Calculated properties

| Crystal | Case | Method | Remark | Initial-state O 1s core-level shift (CLS) from the mean O binding energy in the defect-free film [eV] | Initial-state oxygen 1s core-electron binding energy minus that of the same atom without the defect [eV] |
|---|---|---|---|---|---|
| non-crystalline In-Ga oxide of metal composition In:Ga = 1:5 | O atom (bonded to 1 In and 2 Ga; 2.53 Å from the defect) at an O vacancy holding one H (charge -1; as H on metal; the missing O was bonded to 1 In and 3 Ga; nearest metals Ga at 1.5 Å, Ga at 2.1 Å, Ga at 2.1 Å, In at 2.3 Å and In at 3.5 Å) | r2SCAN | not checked against measurements; a learned potential made the glass; metals trap two of the electrons, and in HSE06 such forms are almost never as stable as charge +1; without the cell's charged background, about 0.2 eV higher per unit of positive charge; with the core hole its sign may differ | 0.22 | -0.01 |
| amorphous In-Ga-Zn oxide (In:Ga:Zn = 4:2:3) | O atom (bonded to 2 In, 1 Ga and 1 Zn; 3.07 Å from the defect) at an O vacancy holding two H (charge +2; as one H on metal and a hydroxyl; the missing O was bonded to 3 In; nearest metals In at 2.1 Å, In at 2.5 Å, Zn at 2.8 Å, In at 2.9 Å and Zn at 3.4 Å) | r2SCAN | not checked against measurements; a learned potential made the glass; without the cell's charged background, about 0.2 eV higher per unit of positive charge; with the core hole its sign may differ | 0.37 | 0.08 |